Formula	Symmetry	System	Theory	Ionization energy [eV]
Y6ZrO12	R-3	(10-11) surface, ending in O over O and Y, from the bulk band edges	HSE06	6.73
SrIr2O6	P-31m	(10-11) slab, 2 O termination above Ir, from the bulk band edges	r2SCAN	5.37